Computed values

r2SCAN+rVV10 predicts that the reaction O-H* + MoCl5 → O-MoCl4* + HCl at a full inhibitor layer of trimethoxy(propyl)silane (bound by Si(nPr)(OMe)3 + H* → SiC5H13O2* + CH4O; 2.8 per nm²), less one molecule per cell, on OH-terminated amorphous SiO₂ (4.1 OH nm⁻²) (1.45 nm² periodic slab model) (remark: not checked against measurements; one patch of a glass that a learned potential made; the slab has a lower form) has an energy of the transition state with respect to the separated reactants of -0.13 eV, an activation barrier from the adsorbed state of 1.03 eV, a change in transition-state energy on inhibition, inhibited minus uninhibited, most favourable site on each surface of 0.28 eV, a reaction energy before product desorption, relative to the separated reactants of -0.34 eV and a reaction energy including product desorption, relative to the separated reactants of -0.02 eV.
HSE06-D3(BJ)//r2SCAN+rVV10 gives the reaction N-H* + Ru(EtCp)2 → N-Ru(EtCp)* + EtCpH (Ru(EtCp)2 = bis(ethylcyclopentadienyl)ruthenium) at a full inhibitor layer of acetylacetone (enol) (bound by Hacac + NH2* → C5H7O2* + NH3; 3.4 per nm²), less one molecule per cell, on a-Si₃N₄ slab terminated by NH₂ (4.3 nm⁻²) and NH (4.3 nm⁻²) (1.16 nm² periodic slab model) (remark: not checked against measurements; its edge-sharing tetrahedra may be unusually reactive; one patch of a glass that a learned potential made; the slab has a lower form) an energy of the transition state with respect to the separated reactants of 2.86 eV, an activation barrier from the adsorbed state of 3.71 eV, a change in transition-state energy on inhibition, inhibited minus uninhibited, most favourable site on each surface of 1.19 eV, a reaction energy before product desorption, relative to the separated reactants of 2.22 eV and a reaction energy including product desorption, relative to the separated reactants of 2.61 eV.
optB88-vdW//r2SCAN+rVV10 gives the reaction Ru(EtCp)2 → C14H17Ru* + H* (by C-H scission; Ru(EtCp)2 = bis(ethylcyclopentadienyl)ruthenium) at a full inhibitor layer of bis(dimethylamino)dimethylsilane (bound by SiMe2(NMe2)2 → SiC4H12N* + C2H6N*; 1.3 per nm²), less one molecule per cell, on clean (110) surface of tungsten (1.48 nm² periodic slab model) (remark: not checked against measurements) an energy of the transition state with respect to the separated reactants of -2.09 eV, an activation barrier from the adsorbed state of 0.67 eV, a change in transition-state energy on inhibition, inhibited minus uninhibited, most favourable site on each surface of 1.03 eV and a reaction energy before product desorption, relative to the separated reactants of -2.98 eV.
rev-vdW-DF2//r2SCAN+rVV10 gives the reaction Ru(tmm)(CO)3 → C7H5O3Ru* + H* (by C-H scission; Ru(tmm)(CO)3 = tricarbonyl(trimethylenemethane)ruthenium) at a full inhibitor layer of trimethylamine (bound by NMe3 → C3H8N* + ½ H2; 3.2 per nm²) on clean (0001) surface of ruthenium (1.57 nm² periodic slab model) (remark: not checked against measurements) an energy of the transition state with respect to the separated reactants of 0.82 eV, an activation barrier from the adsorbed state of 1.39 eV, a change in transition-state energy on inhibition, inhibited minus uninhibited, most favourable site on each surface of 3.85 eV and a reaction energy before product desorption, relative to the separated reactants of 0.35 eV.
ωB97M-V//r2SCAN+rVV10 predicts that the reaction [C6H5N]H* + Hf(NEtMe)4 → [C6H5N]Hf(NEtMe)3* + HNEtMe (Hf(NEtMe)4 = tetrakis(ethylmethylamido)hafnium) at a full inhibitor layer of aniline (bound by aniline + OH* → C6H6N* + H2O; 4.2 per nm²) on OH-terminated amorphous HfO₂ (6.7 OH nm⁻²) (1.19 nm² periodic slab model) (remark: not checked against measurements; a higher saddle may lie on the way; an unconfirmed saddle; one patch of a glass that a learned potential made) has an energy of the transition state with respect to the separated reactants of 1.34 eV.
r2SCAN+rVV10 predicts that the reaction aniline → NHPh* + H* (by N-H scission, with further changes of bonds) on bare TiSi₂(001) in the C54 phase (1.57 nm² periodic slab model) (remark: this method missed its lab check on barriers; other bonds change too; the slab has a lower form) has an energy of the transition state with respect to the separated reactants of -0.71 eV.
PBE0-D3(BJ) on r2SCAN+rVV10 geometries predicts that the reaction Si-CH3 + NH3 → Si-NH2 + CH4 of one molecule with one Si-CH3 bond in Si₂₂C₂₂O₃₃H₆₆ supercell representing low-k OSG (SiCOH) with one terminal methyl per Si (averaged over 2 representative bonds) (remark: barely checked against measurements; the glass is a bond-switching model; probably about 0.2 eV too low, to judge by coupled cluster on molecules; the molecule may have easier ways to react) has a TS energy (relative to the isolated molecule and bare glass) of 2.37 eV.
r2SCAN+rVV10 gives the reaction AlMe2(OiPr) → AlMe(OiPr)* + Me* (AlMe2(OiPr) = isopropoxodimethylaluminium) at a full inhibitor layer of butanethiol (bound by BuSH → C4H9S* + ½ H2; 6.1 per nm²) on bare Cu(111) (1.48 nm² cell) (remark: not checked against measurements; from a constrained structure, not a true saddle; the inhibitors move aside, over an unknown barrier) an energy of the transition state with respect to the separated reactants of 4.28 eV, an activation barrier from the adsorbed state of 4.66 eV and a change in transition-state energy on inhibition, inhibited minus uninhibited, most favourable site on each surface of 5.52 eV.
optB88-vdW//r2SCAN+rVV10 predicts that the reaction [C2H6N]* + Mo(PhEt)2 → [C2H6N]Mo(PhEt)* + PhEt (Mo(PhEt)2 = bis(ethylbenzene)molybdenum) at a full inhibitor layer of bis(dimethylamino)dimethylsilane (bound by SiMe2(NMe2)2 → SiC4H12N* + C2H6N*; 1.1 per nm²) on clean (100)-oriented TiN surface (1.78 nm² periodic slab model) (remark: not checked against measurements; a structure isn't fully relaxed; from a constrained structure, not a true saddle; the true top may be higher) has an energy of the transition state with respect to the separated reactants of 1.20 eV.
rev-vdW-DF2//r2SCAN+rVV10 predicts that the reaction O-H* + MoO2Cl2 → O-MoO2Cl* + HCl (first ligand exchange) on bixbyite In₂O₃(111) with a bridging hydroxyl coverage of 3.4 OH/nm² (1.78 nm² simulation cell) (remark: r2SCAN+rVV10 missed its lab check on barriers) has an E_TS − E(separated reactants) of -0.92 eV and a backward barrier from the adsorbed products of 0.19 eV.
r2SCAN on r2SCAN+rVV10 geometries predicts that the reaction Ta-O + HF → Ta-F + H-O of one molecule with one Ta-O bond in Ta₂O₅ glass (averaged over 2 representative bonds) (remark: barely checked against measurements; a learned potential made the glass; probably about 0.2 eV too low, to judge by coupled cluster on molecules; the search is unsure in glasses with a metal; many such bonds gave no path; the molecule may have easier ways to react; at some sites the attacked bond doesn't fully break; at some sites a higher saddle may lie on the way) has a TS energy (relative to the isolated molecule and bare glass) of 1.52 eV.
rev-vdW-DF2//r2SCAN+rVV10 gives the reaction Ru(tmm)(CO)3 → Ru(tmm)(CO)2* + CO (Ru(tmm)(CO)3 = tricarbonyl(trimethylenemethane)ruthenium) at a full inhibitor layer of bis(dimethylamino)dimethylsilane (bound by SiMe2(NMe2)2 + H* → SiC4H12N* + C2H7N; 1.8 per nm²) on amorphous Al2O3 with 7.2 OH per nm² (1.11 nm² cell) (remark: not checked against measurements; from a constrained structure, not a true saddle; one patch of a glass that a learned potential made; the slab has a lower form) an energy of the transition state with respect to the separated reactants of 2.11 eV, an activation barrier from the adsorbed state of 2.60 eV and a change in transition-state energy on inhibition, inhibited minus uninhibited, most favourable site on each surface of 1.23 eV.
optB88-vdW//r2SCAN+rVV10 gives the reaction MoCl5 → MoCl4* + Cl* at a full inhibitor layer of hexafluoroacetylacetone (enol) (bound by Hhfac → C5HO2F6* + ½ H2; 2.6 per nm²) on clean (110) surface of molybdenum (1.54 nm² periodic slab model) (remark: not checked against measurements; from a constrained structure, not a true saddle; the top may be a constrained point on the way into the layer) an energy of the transition state with respect to the separated reactants of 0.41 eV.
r2SCAN+rVV10 gives the reaction O-H* + Ru(tmm)(CO)3 → O-Ru(CO)3(tmm·H)* (Ru(tmm)(CO)3 = tricarbonyl(trimethylenemethane)ruthenium) at a full inhibitor layer of aniline (bound by aniline + OH* → C6H6N* + H2O; 2.3 per nm²) on hydroxylated monoclinic ZrO₂(-111) with 4.5 bridging OH nm⁻² (1.33 nm² periodic slab model) (remark: not checked against measurements; from a constrained structure, not a true saddle; the true top may be higher) an energy of the transition state with respect to the separated reactants of 0.93 eV, an activation barrier from the adsorbed state of 1.80 eV and a change in transition-state energy on inhibition, inhibited minus uninhibited, most favourable site on each surface of 0.70 eV.